Computed values

We ran MS2 on WTa5Ag2 (space group P-4m2) and found that its density of states within about 0.2 eV of the Fermi level is 1.405 states/eV per atom.

When Na2Li2IrO4 (space group C2/m, no. 12) is calculated with DFT-r2SCAN, the net magnetic moment is 0.11 μB per atom.